Relaxed structures from a DFT study of Sb substituting for Si at the coincidence interface of tetragonal WSi2(110) with Si-terminated 3C-SiC(111)

They can include metastable forms and reference structures, such as a clean host or a free molecule. Learned potentials proposed many of the starting structures, and made any amorphous part.

A slab (C36SbSi83W24, net moment 5.7 μB), relaxed in r2SCAN with the first 30 atoms held:
144
Lattice="9.0288 0 0 4.4595 7.8506 0 0 0 34.72" pbc="T T F"
Si 7.448 2.585 14.011
Si 13.433 7.814 14.011
Si 4.469 2.589 14.061
Si 10.497 2.604 14.068
Si 5.922 5.197 14.061
Si 11.966 5.221 14.061
Si 8.931 5.202 14.188
Si 7.412 7.81 14.188
Si 10.431 7.822 14.177
C 8.975 1.719 14.557
C 4.418 4.321 14.622
C 2.96 1.752 14.811
C 5.986 1.759 14.758
C 7.391 4.272 14.752
C 10.493 4.323 14.811
C 5.844 6.931 14.752
C 8.92 6.942 14.765
C 11.994 6.95 14.758
Si 8.912 1.682 16.43
Si 4.374 4.296 16.503
Si 4.36 1.635 16.777
W 6.633 2.964 16.818
Si 11.082 5.598 16.777
W 4.332 6.918 16.818
Si 2.108 0.339 16.876
Si 6.671 0.378 16.922
W 2.113 2.98 16.853
Si 8.843 4.28 16.876
Si 6.616 5.601 16.881
W 8.863 6.908 16.993
Sb 5.94 6.959 4.381
Si 4.466 2.588 6.487
Si 7.47 2.592 6.504
Si 10.484 2.595 6.496
Si 8.962 5.211 6.491
Si 11.963 5.209 6.479
Si 5.952 5.326 6.512
Si 4.527 7.768 6.522
Si 7.341 7.77 6.519
Si 10.444 7.828 6.496
C 2.959 1.698 7.095
C 5.968 1.717 7.124
C 8.987 1.697 7.096
C 4.462 4.35 7.072
C 10.467 4.337 7.121
C 7.443 4.353 7.096
C 8.924 6.958 7.1
C 11.972 6.955 7.09
C 5.939 6.951 7.389
Si 2.958 1.709 9.018
Si 5.962 1.714 9.023
Si 8.983 1.71 9.019
Si 4.448 4.342 8.992
Si 7.452 4.347 9.02
Si 10.464 4.339 9.02
Si 11.953 6.947 9.013
Si 8.931 6.95 9.024
Si 5.936 6.951 9.172
C 7.471 0.838 9.642
C 2.951 3.462 9.63
C 5.946 3.464 9.636
C 8.962 3.462 9.642
C 4.462 0.836 9.671
C 1.461 0.867 9.706
C 4.409 6.06 9.687
C 7.462 6.069 9.728
C 10.442 6.082 9.659
Si 7.465 0.837 11.535
Si 2.947 3.464 11.531
Si 5.947 3.462 11.527
Si 8.963 3.463 11.548
Si 4.458 0.828 11.582
Si 1.459 0.86 11.577
Si 4.413 6.068 11.552
Si 7.454 6.074 11.611
Si 10.431 6.082 11.578
C 7.451 2.585 12.133
C 13.435 7.815 12.144
C 4.448 2.577 12.172
C 10.484 2.606 12.182
C 5.933 5.201 12.18
C 11.937 5.204 12.183
C 10.437 7.824 12.236
C 8.948 5.182 12.256
C 7.406 7.826 12.256
Si 10.026 2.331 19.028
Si 3.222 3.625 19.023
W 3.254 1.013 19.134
W 7.768 1.016 19.143
Si 5.502 2.343 19.059
Si 7.74 3.605 19.08
W 5.479 4.939 19.119
W 9.995 4.943 19.134
Si 7.726 6.247 19.143
Si 12.262 6.241 19.059
Si 5.436 7.564 19.08
Si 9.984 7.561 19.142
Si 2.133 0.367 21.361
Si 6.658 0.37 21.362
Si 4.368 1.668 21.364
Si 8.889 1.669 21.369
W 2.11 2.978 21.37
W 6.622 2.977 21.379
Si 4.359 4.287 21.355
Si 8.88 4.287 21.361
Si 6.59 5.586 21.36
Si 11.115 5.589 21.364
W 4.338 6.902 21.379
W 8.854 6.904 21.399
W 3.255 1.009 23.632
W 7.773 1.019 23.645
Si 5.502 2.324 23.638
Si 10.02 2.327 23.634
Si 3.225 3.627 23.645
Si 7.75 3.632 23.643
W 5.483 4.942 23.623
W 9.992 4.946 23.632
Si 7.732 6.25 23.645
Si 12.245 6.25 23.637
Si 5.464 7.559 23.643
Si 9.978 7.558 23.652
W 2.134 2.992 25.837
Si 6.659 0.371 25.945
Si 4.366 1.665 25.937
W 6.619 2.983 25.872
Si 4.351 4.283 25.907
Si 6.609 5.597 25.908
Si 11.111 5.589 25.937
W 4.341 6.897 25.872
W 8.855 6.904 25.887
Si 2.112 0.394 25.961
Si 8.905 1.678 25.967
Si 8.893 4.256 25.961
W 5.462 4.929 28.017
W 3.242 0.999 28.086
W 7.78 1.023 28.08
W 9.977 4.94 28.086
Si 5.514 2.366 28.193
Si 3.184 3.603 28.189
Si 7.678 3.647 28.226
Si 7.71 6.237 28.189
Si 12.288 6.24 28.193
Si 5.442 7.49 28.226
Si 9.957 7.545 28.183
